First-principles data

compound & symmetry & system & theory & remark & result \\
\hline
HfMoSi & Pnma & - & vdW-DF-cx & doubtful: it includes the strain energy of another functional's geometry & formation energy -0.72 eV/atom \\
MgGa6Al & P4/mmm & at 7.5 GPa & HSEsol & doubtful: the k-mesh, or the interpolation on it, may be too coarse & density of states within about 0.2 eV of the Fermi level 0.286 states/eV per atom \\
BaFeP2Pt & F222 & - & optB88-vdW & - & density of states within about 0.4 eV of the Fermi level 0.658 states/eV per atom; largest spin moment on one atom 1.409 μB \\
PS2SbSe2 & P1 & - & LDA & - & calculated band gap 0.83 eV \\
ordered Ba0.25Ca0.75Se & Cmmm & - & PBEsol & - & volume 27.8 Å³/atom \\
PtSe3TeZr & Pm & -0.75% uniaxial strain along [001] & HSE06 & doubtful & calculated band gap 0.31 eV \\
Ga3MnSr & Pm-3m & - & PBEsol & - & bulk modulus 69 GPa \\
B2Os3Y & P6/mmm & - & MACE-MPA-0 (machine-learned potential) & without LO-TO splitting & highest zone-center phonon frequency 596 cm-1 \\
MgSTe3Zn3 & R3m & - & PET-OMat-S (machine-learned potential) & - & elastic constant C44 17.44 GPa; Poisson's ratio (Hill average) 0.304; longitudinal speed of sound in a polycrystal 3.828 km/s; transverse speed of sound in a polycrystal 2.032 km/s; elastic Debye temperature 221.9 K \\
Au5CuIn2 & Pmm2 & - & r²SCAN & - & density 14.90 g/cm³; mean distance to the nearest neighbour 2.844 Å; lattice constant a 4.626 Å; lattice constant b 6.003 Å; lattice constant c 5.127 Å; mean distance from the Cu site to its 12 nearest neighbours 2.905 Å \\
FSSm & P4/nmm & at 16 GPa & mTASK & - & density of states within about 0.2 eV of the Fermi level 0.891 states/eV per atom; spin polarisation near the Fermi level 99.97 %; largest spin moment on one atom 5.056 μB \\
Pb2SSe2Sn & Imm2 & - & PBE0 & - & calculated smallest direct gap 0.760 eV \\
Ru8Ni & I4/mmm & - & PET-OMat-S (machine-learned potential) & - & lowest optical phonon at the zone centre (negative if imaginary) 141.2 cm⁻¹ \\
Al2Mg6Sr & P4/mmm & +1.5% biaxial strain in the (001) plane, other dimensions held & PET-OMAD-S (machine-learned potential) & - & energy relative to the unstrained cell 2.440 meV/atom; mean in-plane stress, positive in tension 1.068 GPa \\
H4MnRb2 & I4/mmm & - & PBEsol & not the ground state & density of states within about 0.2 eV of the Fermi level 0.466 states/eV per atom; spin polarisation near the Fermi level -44.93 %; elastic constant C11 34.65 GPa; elastic constant C12 11.47 GPa; elastic constant C13 8.07 GPa; elastic constant C33 0.72 GPa \\
Na2FeGeS4 & C2 & spins up-up-down & LDA+U & - & net magnetic moment 0.17 μB/atom \\